Computed values

We ran DFT (PBE) on tetragonal Cu3MgS4 (P4mm) and found that its N(E) within ~0.2 eV of E_F is 0.310 states/eV per atom.
When Ag2PtSn (F-43m) is calculated with DFT (PBEsol), the N(E) within ~0.2 eV of E_F is 0.347 states/eV per atom and the average band velocity magnitude at E_F is 9.573 10⁵ m/s.
We ran AM05 on orthorhombic Zr3HfCN3 (Amm2) and found that its N(E) within ~0.2 eV of E_F is 0.260 states/eV per atom.
When alpha-Ti (under biaxial strain of +2.4% in the (0001) plane) is calculated with PW91, the N(E) within ~0.2 eV of E_F is 1.122 states/eV per atom, the average band velocity magnitude at E_F is 2.624 10⁵ m/s, the strain energy is 8.571 meV/atom and the mean in-plane normal stress in the tension-positive convention is 4.384 GPa.